Computed values

DFT (LDA) predicts that In$_5$Al$_2$AsSb$_6$ (space group R3m, No. 160) (remark: doubtful: it includes the strain energy of another functional's geometry) has an E$_f$ of -0.13 eV per atom.
DFT-r2SCAN predicts that chalcopyrite CuGaTe2 (space group I-42d) has a lattice parameter along the a axis of 6.032 angstrom, a lattice parameter c of 12.02 angstrom, a density ρ of 5.901 g cm⁻³, a mean nearest-neighbour distance of 2.590 angstrom and an avg. distance from Cu to its 4 NNs of 2.570 angstrom. When it is measured, a = 6.013, c = 11.92 Å (chalcopyrite) and the density is 5.99 g/cm³ (chalcopyrite).